Calculated properties

Q: What does binary-encounter-Bethe (BEB) theory on G0W0 levels//ωB97X-D3(BJ) give for gaseous FCN (name: cyanogen fluoride) (remark: not checked against measurements)?
A: The electron-impact ionization rate constant (Maxwellian EEDF, Te = 2 eV) is 2.3e-17 m³/s, the electron-impact ionization rate constant (Maxwellian EEDF, Te = 3 eV) is 3.1e-16 m³/s, the electron-impact ionization rate constant (Maxwellian EEDF, Te = 5 eV) is 2.9e-15 m³/s and the electron-impact ionization rate constant (Maxwellian EEDF, Te = 10 eV) is 2e-14 m³/s.

Q: What does r²SCAN+rVV10 give for Be-Zr codoped zincblende AlN with 25% and 25% of the cations replaced, respectively (unstressed, disorder represented by a single Al24Be12Zr12N48 quasirandom cell) (remark: not checked against measurements)?
A: The energy relative to the rock salt phase is -85.6 meV per formula unit.

Task: estimate the optB88-vdW//rev-vdW-DF2 result for Si2H6* → SiH3SiH2* + H* on Ru(0001) precovered with 11.8 F/nm² (slab cell with a surface area of 1.02 nm²) (remark: the same calculation in rev-vdW-DF2 missed its lab check on clean surfaces' barriers; the barrier may be too high, as the path starts above the reactants' lowest state; any barrier to entering the layer is left out; an earlier saddle may be higher).
Answer: TS energy vs. gas-phase reactant -0.55 eV

Task: estimate the RPBE result for Nb_6 cluster on TiN(111) with O at 100% of the next-layer N sites (before reaction with the surface) (remark: the same calculation in r2SCAN+rVV10 missed its lab check; a larger cell may hold a lower, longer shape; an idealized termination).
Answer: flat-lying to heaped or upright conversion energy -1.73 eV

Q: What does optB88-vdW//rev-vdW-DF2 give for the dissociation of adsorbed CH2CHCC into adsorbed CHCHCC and H on Si/Ti-terminated C54 TiSi2(131) (a < b < c setting) (remark: not checked against measurements)?
A: The ΔE_rxn (species adsorbed separately) is 0.23 eV.

Q: What does HSE06 ΔSCF on r²SCAN+rVV10 geometries give for an S atom (bonded to Si and Ge of the surface) of adsorbed atomic S on Si0.5Ge0.5(100)-(2×1), with one H on each dimer atom (coverage 0.82 per nm²) (remark: not checked against measurements; one random arrangement of the alloy; a bond of the surface opens)?
A: The S 2p3/2 core-level shift with respect to S bound to 2 H atoms in gaseous H2S is -3.92 eV.

Q: What does ωB97M-V/SMD//B3LYP-D4 with no outer waters give for the binding of Br⁻ to [Ba(H2O)9]²⁺ in water to give [BaBr(H2O)7]⁺ and 2 H2O (remark: this method missed its lab check; the method's mean absolute error on like measurements is 9.3 log units)?
A: The log stability constant (log₁₀ K) at 25 °C is 3.6 and the ΔrG° at 25 °C is -20.7 kJ/mol.

Task: estimate the hybrid DFT (HSE06) result for B on N's site in h-BN (space group P63/mmc) (net spin 1 μB at charge +1 and 0 μB at charge 0) (remark: such values missed their lab check).
Answer: Franck–Condon relaxation energy in charge state +1 after a vertical transition from charge state 0 0.76 eV and Franck–Condon relaxation energy in charge state 0 after a vertical transition from charge state +1 1.38 eV

Task: estimate the DFT (r2SCAN) result for an O atom (bonded to 1 In, 2 Ga and 1 Zn; 3.58 Å from the defect) at an O vacancy (charge +2; the missing O was bonded to 2 Ga and 1 Zn; nearest metals Zn at 2.1 Å, Ga at 2.4 Å, Zn at 2.9 Å, Ga at 2.9 Å and In at 3.1 Å) in amorphous InGaZnO4 (remark: such values missed their lab check; a learned potential made the glass).
Answer: ¹⁷O quadrupolar coupling constant C_Q -2.08 MHz and quadrupolar asymmetry parameter ηQ 0.40

Q: What does DFT-PBEsol give for the point defect La_C in 4H-SiC (polytype 4H, h site of the C sublattice, charge q = +3, relaxed geometry with off-site La) (remark: from a small supercell, whose images affect the defect strongly)?
A: The La–Si distance for the 2 nearest Si atoms among the neighbors of La and of its initial site is 2.46 Å, the k_stretch(La–Si) for the 2 nearest Si neighbouring La or its starting site is 14.3 eV/Å², the La–C distance for the 4 nearest C atoms among the neighbors of La and of its initial site is 2.58 Å, the k_stretch(La–C) for the 4 nearest C neighbouring La or its starting site is 3.7 eV/Å², the distance r(La–Si) to the 3rd nearest of the Si atoms adjacent to La or to its site before relaxation is 2.71 Å and the longitudinal spring constant between lanthanum and its 3rd nearest silicon atom among the neighbors of its relaxed and initial positions is 8.4 eV/Å².

Task: estimate the optB86b-vdW result for AbC/CbA-stacked HfSSe over HfS2 (S, Hf and Se planes from the bottom up) (stacking listed bottom to top, anions in uppercase, layers strained to a common in-plane lattice constant) (remark: not checked against measurements; sensitive to the choice of valence shells).
Answer: ΔE vs. AbC AcB stacking 59.94 meV per unit cell and vertical separation between the closest atomic planes of neighboring layers 3.492 Å

Task: estimate the r²SCAN molecular dynamics result for one impact of a neutral 50 eV Ar atom on restructured model of amorphous Si3N4 containing NH2 and NH (55° off-normal incidence, trajectory 1.34 Å from H 2.4 Å beneath the top and 1.36 Å from N 3.0 Å beneath the top, 0 K substrate, depths referenced to the uppermost host atom, positive downward, negative above it) (remark: one trajectory, not a mean; a learned potential made the glass).
Answer: depth of the impinging particle after 151 fs of simulation time -1.18 Å